Computed values

monoclinic C2HgN2S2 (C2/m, no. 12); HSE06+BSE; binding energy of the lowest Q = 0 exciton: 1.166 eV
HfO2 (Pca21); HSE06+BSE; binding energy of the lowest Q = 0 exciton: 0.596 eV; lowest optically allowed excitonic transition energy: 5.753 eV; index of refraction n at a wavelength of 589 nm accounting for electron-hole attraction: 2.245 [expt.: HfO2 (phase not stated): refractive index 1.95 (infrared)]
cubic Ne (Im-3m, no. 229), +3% biaxial strain in the (001) plane, other dimensions held; HSE06+BSE; binding energy of the lowest Q = 0 exciton: 4.002 eV; lowest optically allowed excitonic transition energy: 10.57 eV; index of refraction n at a wavelength of 589 nm accounting for electron-hole attraction: 1.156 [expt.: unstrained Ne (solid, Fm-3m): exciton binding energy 4.1 eV (Frenkel exciton, gap minus lowest exciton energy)]
Sc2MoO6 (I-42m), on the lattice of Lu2MoO6; HSE06+BSE; binding energy of the lowest Q = 0 exciton: 1.238 eV; lowest optically allowed excitonic transition energy: 3.722 eV; index of refraction n at a wavelength of 589 nm accounting for electron-hole attraction: 2.183